DFT results

amorphous In-Zn oxide (In:Zn = 5:1), Zn atom (bonded to 5 O at 2.00 to 2.20 Å), defect-free, quenched sample 4 by LAK on r2SCAN geometries (remark: such values missed their lab check; a learned potential made the glass) => C_Q (e²qQ/h) of ⁶⁷Zn -18.4 MHz
amorphous In-Zn oxide (In:Zn = 1:1), Zn atom (bonded to 4 O; 3.39 Å from the defect) at an O vacancy (charge 0; the missing O was bonded to 1 In and 2 Zn; nearest metals Zn at 1.7 Å, In at 1.8 Å, Zn at 2.3 Å, Zn at 3.4 Å and Zn at 3.5 Å) by HSE06 on r2SCAN geometries (remark: such values missed their lab check; a learned potential made the glass; the structure isn't a minimum in HSE06) => C_Q (e²qQ/h) of ⁶⁷Zn -31.0 MHz
amorphous In-Ga-Zn-O (In:Ga:Zn = 5:1:6), Zn atom (bonded to 4 O; 2.49 Å from the defect) at an O vacancy holding two H (charge 0; as one H on metal and a hydroxyl; the missing O was bonded to 2 In and 1 Ga; nearest metals Ga at 1.9 Å, In at 2.3 Å, In at 2.5 Å, Zn at 3.2 Å and Zn at 3.8 Å) by r2SCAN meta-GGA (remark: such values missed their lab check; a learned potential made the glass; it may ionize in a larger cell) => C_Q (e²qQ/h) of ⁶⁷Zn 25.1 MHz, EFG tensor asymmetry 0.76
amorphous oxide of Ga and Zn in the atomic ratio 1:5, Zn atom (bonded to 5 O and 1 H; to 5 O without the defect; 2.05 Å from the defect) at an O vacancy with one H 2.4 Å away (charge -1; as H on metal; the missing O was bonded to 4 Zn; the metals nearest to the vacant site are Zn at 1.6 Å, Zn at 1.6 Å, Zn at 1.8 Å, Zn at 2.3 Å and Zn at 3.2 Å) by LAK on r2SCAN geometries (remark: such values missed their lab check; a learned potential made the glass; the structure isn't a minimum in HSE06; it may ionize in a larger cell; metals trap two of the electrons, and in HSE06 such forms are almost never as stable as charge +1; the sign means little, as η is near 1) => C_Q (e²qQ/h) of ⁶⁷Zn 9.9 MHz
amorphous In-Zn oxide (In:Zn = 1:5), Zn atom (bonded to 4 O; to 5 O without the defect; 2.40 Å from the defect) at an O vacancy (charge +2; the missing O was bonded to 2 In and 2 Zn; nearest metals Zn at 2.3 Å, Zn at 2.4 Å, In at 2.4 Å, In at 2.7 Å and Zn at 2.9 Å) by r2SCAN meta-GGA (remark: such values missed their lab check; a learned potential made the glass) => C_Q (e²qQ/h) of ⁶⁷Zn 18.3 MHz, EFG tensor asymmetry 0.68
amorphous In-Zn oxide (In:Zn = 1:2), Zn atom (bonded to 4 O; 3.44 Å from the defect) at an O vacancy (charge +2; the missing O was bonded to 2 In and 1 Zn; nearest metals In at 2.1 Å, Zn at 2.2 Å, In at 2.3 Å, Zn at 2.6 Å and Zn at 3.2 Å) by HSE06 on r2SCAN geometries (remark: such values missed their lab check; a learned potential made the glass) => C_Q (e²qQ/h) of ⁶⁷Zn 23.8 MHz
amorphous In-Ga-Zn-O (In:Ga:Zn = 2:1:3), Zn atom (bonded to 4 O; 3.37 Å from the defect) at interstitial H (charge -1; as a hydroxyl; nearest metals Zn at 2.5 Å, Zn at 2.6 Å, In at 2.8 Å, Ga at 3.0 Å and In at 3.2 Å) by LAK on r2SCAN geometries (remark: such values missed their lab check; a learned potential made the glass; it may ionize in a larger cell; metals trap two of the electrons, and in HSE06 such forms are almost never as stable as charge +1; includes a lasting rearrangement of the glass) => C_Q (e²qQ/h) of ⁶⁷Zn -23.6 MHz
amorphous oxide of Ga and Zn in the atomic ratio 1:2, Zn atom (bonded to 4 O; 2.96 Å from the defect) at interstitial H (charge -1; as H on metal; nearest metals Zn at 1.7 Å, Zn at 1.8 Å, Zn at 2.7 Å, Zn at 3.0 Å and Zn at 3.3 Å) by LAK on r2SCAN geometries (remark: such values missed their lab check; a learned potential made the glass; usually not the lowest form at this charge; includes a lasting rearrangement of the glass) => C_Q (e²qQ/h) of ⁶⁷Zn 34.7 MHz
amorphous In-Ga-Zn-O (In:Ga:Zn = 1:4:1), Zn atom (bonded to 5 O; 3.00 Å from the defect) at interstitial H (charge +1; as a hydroxyl; nearest metals Ga at 2.4 Å, Ga at 2.4 Å, Ga at 2.8 Å, Zn at 3.0 Å and Ga at 3.1 Å) by HSE06 on r2SCAN geometries (remark: such values missed their lab check; a learned potential made the glass; the sign means little, as η is near 1) => C_Q (e²qQ/h) of ⁶⁷Zn -29.4 MHz
amorphous oxide of Ga and Zn in the atomic ratio 1:1, Zn atom (bonded to 4 O; 3.02 Å from the defect) at an O vacancy (charge 0; the missing O was bonded to 3 Ga; nearest metals Ga at 1.6 Å, Ga at 1.7 Å, Ga at 2.4 Å, Zn at 3.0 Å and Zn at 3.4 Å) by LAK on r2SCAN geometries (remark: such values missed their lab check; a learned potential made the glass) => C_Q (e²qQ/h) of ⁶⁷Zn 20.0 MHz
amorphous In-Ga-Zn oxide (In:Ga:Zn = 3:2:1), Zn atom (bonded to 5 O; 3.89 Å from the defect) at interstitial H (charge -1; as H on metal; nearest metals In at 1.9 Å, In at 2.2 Å, In at 2.7 Å, In at 2.8 Å and Ga at 2.9 Å) by r2SCAN meta-GGA (remark: such values missed their lab check; a learned potential made the glass; usually not the lowest form at this charge) => C_Q (e²qQ/h) of ⁶⁷Zn -22.5 MHz, EFG tensor asymmetry 0.21
amorphous In-Ga-Zn-O (In:Ga:Zn = 1:1:2), Zn atom (bonded to 4 O; 3.07 Å from the defect) at an O vacancy holding one H (charge -1; as H on metal; the missing O was bonded to 1 In, 1 Ga and 1 Zn; nearest metals Ga at 1.7 Å, In at 2.2 Å, Zn at 2.4 Å, Zn at 3.1 Å and Zn at 3.2 Å) by r2SCAN meta-GGA (remark: such values missed their lab check; a learned potential made the glass; it may ionize in a larger cell; metals trap two of the electrons, and in HSE06 such forms are almost never as stable as charge +1) => C_Q (e²qQ/h) of ⁶⁷Zn -28.3 MHz, EFG tensor asymmetry 0.10
amorphous In-Ga-Zn-O (In:Ga:Zn = 1:1:4), Zn atom (bonded to 4 O at 1.95 to 1.99 Å), quenched, defect-free, sample ID 6 by r2SCAN with semicore states (remark: such values missed their lab check; a learned potential made the glass) => C_Q (e²qQ/h) of ⁶⁷Zn 14.0 MHz
amorphous oxide of Ga and Zn in the atomic ratio 5:1, Zn atom (bonded to 4 O at 1.91 to 2.03 Å), quenched, defect-free, sample ID 5 by r2SCAN with semicore states (remark: such values missed their lab check; a learned potential made the glass) => C_Q (e²qQ/h) of ⁶⁷Zn -19.9 MHz
amorphous oxide of In and Zn in the atomic ratio 2:1, Zn atom (bonded to 4 O; 2.42 Å from the defect) at an O vacancy holding two H (charge +2; as one H on metal and a hydroxyl; the missing O was bonded to 4 In; nearest metals In at 1.9 Å, In at 2.4 Å, In at 2.5 Å, In at 2.9 Å and Zn at 3.5 Å) by HSE06 on r2SCAN geometries (remark: such values missed their lab check; a learned potential made the glass) => C_Q (e²qQ/h) of ⁶⁷Zn 18.7 MHz
amorphous In-Ga-Zn-O (In:Ga:Zn = 3:1:1), Zn atom (bonded to 4 O; 2.78 Å from the defect) at an O vacancy holding one H (charge +1; as H on metal; the missing O was bonded to 3 In; nearest metals In at 2.0 Å, In at 2.1 Å, In at 2.3 Å, Zn at 2.8 Å and Ga at 3.3 Å) by r2SCAN meta-GGA (remark: such values missed their lab check; a learned potential made the glass; includes a lasting rearrangement of the glass) => C_Q (e²qQ/h) of ⁶⁷Zn 20.4 MHz, EFG tensor asymmetry 0.32